Compound	Symmetry	Case	measured	Functional	Remark	Calculated band gap [eV]
tetragonal NdSb$_2$O$_4$Cl	P4/mmm	-	-	HSE06 hybrid DFT	doubtful	1.50
TaSe2	R-3m	+2.4% uniaxial strain along [1-100]	unstrained TaSe2 (phase not stated): band gap = 0 eV (a metal, no gap)	vdW-DF2	-	0.00
tetragonal TiGeO$_4$	I4$_1$/amd	at the lattice parameters of ZrGeO$_4$	-	HSE06 hybrid DFT	-	3.88
rhombohedral PdCoSi$_4$	R$\bar{3}$m	-	-	HSE03	-	0.00